r2SCAN, against HSE06's band edges gives a Pd$_\text{Ti}$ center in Ti$_9$SnO$_{20}$ (C2/m, no. 12) an acceptor energy level E$_A$ measured from the top of the valence band of 2.03 eV and a deepest defect energy level (above the VBM or below the CBM, whichever is closer) of 1.41 eV.

r2SCAN+U+rVV10 predicts that Mn$_2$GeI$_6$ (P$\bar{3}$1m, no. 162) has a ρ of 5.04 g cm⁻³ and an E$_{hull}$ (compound itself excluded from the hull) of 0 meV atom⁻¹.

DFT-r2SCAN predicts that Cs$_2$LiPSe$_4$ (Fddd, no. 70) has a ρ of 3.71 g cm⁻³, an E$_{hull}$ (compound itself excluded from the hull) of -30 meV atom⁻¹ and an energy of cohesion of 3.12 eV/atom.

DFT-r2SCAN gives HgCd$_2$O$_3$ (R$\bar{3}$m, no. 166) an energy cost of the most favourable interchange of two atoms of different species of 1.63 eV.

DFT-r2SCAN gives Ti5WRe4 (R-3m) a computed bandgap of 0.00 eV.

r2SCAN+U+rVV10 predicts that NaGdW$_2$O$_8$ (sodium gadolinium double tungstate) (I$\bar{4}$, no. 82) has an E$_{form}$ of -2.67 eV/atom.

DFT-HSE06 gives Ag$_2$ZrTe$_3$ (C2/m, no. 12) a computed bandgap of 0.97 eV.

r2SCAN+rVV10 gives CuGa$_2$Te$_4$ (I$\bar{4}$2m, no. 121) a volume per atom of 28.7 Å³/atom.

r2SCAN+rVV10 predicts that Bi$_3$SbS$_6$(001) surface (P2$_1$/m, no. 11) has an E$_{surf}$ of 0.32 J/m^2.

DFT-r2SCAN predicts that CeNi$_5$B$_2$ (Immm, no. 71) has a volume per atom of 11.2 Å³/atom.

the study of a defect (r2SCAN, against HSE06's band edges) predicts that a Mg$_\text{i}$ center in stannite Cu$_2$HgSnSe$_4$ has a defect formation energy at mid-gap under the most favorable growth conditions of 1.28 eV and an interstitial formation energy at mid-gap (elemental reference) of -1.14 eV.

DFT-PBEsol predicts that the (01-12) surface of PtB (R-3m) has an E$_{surf}$ of 1.67 J/m^2.